Computed values

Formula & Symmetry & Case & Method & Result \\
\hline
Ti6NbMoC4 & R3m, #160 & titanium-site lead (site 1 of 2), substituted fraction x = 1/12 & r2SCAN meta-GGA & density of states within about 0.4 eV of the Fermi level 0.643 states/eV per atom \\
FeCoB2 & P21/c & - & PET-OMat-S (machine-learned potential) & formation energy -0.36 eV/atom \\